Simulation summary

With hybrid DFT (HSE06), we obtain for YSH (space group #194) (+2% (112̄0) biaxial strain) a calculated band gap of 2.9 eV.